First-principles data

Q: What does SevenNet-l3i5 (machine-learned potential) give for ScTa$_3$Zr$_2$ in P$\bar{6}$2m, hexagonal?
A: The enthalpy of formation is 0.2 eV atom⁻¹.

Task: estimate the PBEsol result for Al$_2$PSb in R3m, rhombohedral.
Answer: enthalpy of formation -0.3 eV atom⁻¹

Q: What does HSE06 give for Mn$_3$FeAl$_4$ in P4/mmm, tetragonal (remark: doubtful: it relaxed to a cell whose proportions differ from the given one's by over 8%)?
A: The enthalpy of formation is -0.1 eV atom⁻¹.

Q: What does r2SCAN give for YInV$_2$O$_8$ in I$\bar{4}$, tetragonal?
A: The enthalpy of formation is -2.7 eV atom⁻¹.

Q: What does SevenNet-0+D3(BJ) (machine-learned potential) give for Sr$_5$CaGeO$_8$ in Immm, orthorhombic?
A: The enthalpy of formation is -2.7 eV atom⁻¹.

Task: estimate the PBEsol result for Hf$_2$Ni$_2$AlSb in I$\bar{4}$2d, tetragonal.
Answer: enthalpy of formation -0.7 eV atom⁻¹

Task: estimate the r2SCAN result for SrO$_2$ in Cmcm, orthorhombic.
Answer: enthalpy of formation -2.0 eV atom⁻¹
Experimentally, SrO2 (I4/mmm) has a formation enthalpy of -641.42 kJ/mol (298 K).

Q: What does r2SCAN give for Ra$_2$LaFeO$_6$ in Fm$\bar{3}$m, cubic (remark: not the ground state)?
A: The enthalpy of formation is -2.6 eV atom⁻¹.

Task: estimate the PET-MAD-S 1.6 (machine-learned potential) result for AlB2-type NbB$_2$.
Answer: enthalpy of formation -0.8 eV atom⁻¹
When it is measured, the formation enthalpy is -251.2 kJ/mol (298 K).

Task: estimate the HSE06 result for Ti2NbBi in P4/mmm.
Answer: enthalpy of formation -0.2 eV atom⁻¹

Q: What does PBEsol give for Cu$_2$AuAsSe$_4$ in I$\bar{4}$2m, tetragonal?
A: The enthalpy of formation is -0.1 eV atom⁻¹.

Q: What does LDA give for SnHfSi$_2$O$_8$ in P2/m, monoclinic (remark: doubtful: it includes the strain energy of another functional's geometry)?
A: The enthalpy of formation is -2.9 eV atom⁻¹.

Q: What does vdW-DF3-opt1 give for MgAg$_2$Cu in I4/mmm, tetragonal?
A: The enthalpy of formation is -0.1 eV atom⁻¹.

Q: What does HSE06 give for InSn in P4/mmm, tetragonal?
A: The enthalpy of formation is 0.1 eV atom⁻¹.

Task: estimate the MS1 result for Cs2TiIBr4Cl in I4mm.
Answer: enthalpy of formation -1.7 eV atom⁻¹

Task: estimate the WC result for Mo7Ag in P4/mmm (remark: doubtful: it includes the strain energy of another functional's geometry).
Answer: enthalpy of formation 0.2 eV atom⁻¹